DFT results

DFT-r2SCAN run on Sr2HfS4 [Pbam] finished: calculated E_g^dir = 1.87 eV
DFT-r2SCAN run on (210) HfMoGe surface [Pnma] finished: E_vac − E_F = 4.4 eV
DFT-r2SCAN run on Sc2NiAg [P4/mmm], (102) surface, no spin finished: surface formation energy = 1.2 J m⁻²
DFT-r2SCAN run on (111) Mo11FeSi24 surface [C2] finished: surface formation energy = 1.9 J m⁻²